Simulation summary

r2SCAN predicts that the (001) surface of MgYPd in Pnma (17.1 Å film) has a surface energy per unit area of 1.22 J m-2.
rev-vdW-DF2 predicts that a (100)-oriented Na2PtSe2 surface in Cmc21 (7.4 Å slab) (remark: doubtful: it includes the strain energy of another functional's geometry) has a surface energy per unit area of 0.77 J m-2.
r²SCAN+SOC gives a (100)-oriented V5Mo2 surface in C2/m (13.4 Å slab) (remark: doubtful: it includes the strain energy of another functional's geometry) a surface energy per unit area of 3.10 J m-2.
PET-OMAD-S (machine-learned potential) gives a (11-20)-oriented MgZn3Se3Te surface in P3m1 (10.3 Å slab) a surface energy per unit area of 0.31 J m-2.
PBEsol predicts that a (100)-oriented Pb4SnSSe4 surface in I4/m (14.3 Å slab) has a surface energy per unit area of 0.37 J m-2.
LDA gives the (001) surface of Mg5Ga2 in C2/c (6.8 Å film) (remark: doubtful: it includes the strain energy of another functional's geometry) a surface energy per unit area of 0.91 J m-2.
HSE06 gives a (100)-oriented Mg5S4Se surface in I4/mmm (7.4 Å slab) a surface energy per unit area of 0.83 J m-2.
r2SCAN gives a (100)-oriented VZnGa2 surface in I-4m2 (7.3 Å slab) (remark: doubtful: it includes the strain energy of another functional's geometry) a surface energy per unit area of 1.88 J m-2.
HSE06 gives a (11-20)-oriented Cd2Zn2Se3Te surface in R3m (6.3 Å slab) a surface energy per unit area of 0.31 J m-2.
optB88-vdW predicts that a (110)-oriented MnRh5In4 surface in P4/mmm (8.9 Å slab) (remark: doubtful: it includes the strain energy of another functional's geometry) has a surface energy per unit area of 1.31 J m-2.
EAM (force field) predicts that a (100)-oriented Fe2PdNi2 surface in P4/mbm (10.1 Å slab) has a surface energy per unit area of 1.44 J m-2.
EAM (force field) predicts that a (111)-oriented cubic titanium trialuminide surface (4.6 Å slab) has a surface energy per unit area of 0.96 J m-2.
PET-MAD-S 1.6 (machine-learned potential) gives the (001) surface of Ba8Ca in I4/mmm (9.4 Å film) a surface energy per unit area of 0.31 J m-2.
r²SCAN+SOC gives a (10-10)-oriented MgLaCu surface in P-62m (19.8 Å slab) (remark: doubtful: it includes the strain energy of another functional's geometry) a surface energy per unit area of 1.09 J m-2.
PET-OMat-S (machine-learned potential) predicts that a (100)-oriented MgMnPd6 surface in I4mm (3.9 Å slab) has a surface energy per unit area of 1.47 J m-2.
r2SCAN gives the (001) surface of AgBO2 in C2/c (3.8 Å film) a surface energy per unit area of 0.56 J m-2.